Crystal, Space group, Theory, E(VB) − E(VB−1) [eV]
CsLaSnSe3, P21/m, r2SCAN+rVV10, 0.61
K2CuVS4, Fddd, r2SCAN+rVV10, 0.00
GaO, P41212, r2SCAN, 0.00
orthorhombic NaTaO3, Pnma, r2SCAN, 0.00
GeS, "P212121, #19", r2SCAN, 0.00
FrNbP2O8, "C2/m, #12", r2SCAN, 0.08
ScK2Si4O10F, "I4/m, #87", r2SCAN, 0.04
Tl9SmTe6 (thallium samarium telluride), "I4/m, #87", r2SCAN+rVV10, 0.60
RhPTe, "P21/c, #14", r2SCAN, 0.69
K2CeCl6, C2/m, r2SCAN+rVV10, 0.03
ReK3TeO8, "R3m, #160", r2SCAN, 0.09
RbKAuSb, Ama2, r2SCAN+rVV10, 0.53
IrSiS, "P21, #4", r2SCAN, 0.00
KH2PO4, "P21/c, #14", r2SCAN, 0.00
Dy3NSe3, "Pnma, #62", r2SCAN, 0.00
Cs2TlI5, I4mm, r2SCAN+rVV10, 0.28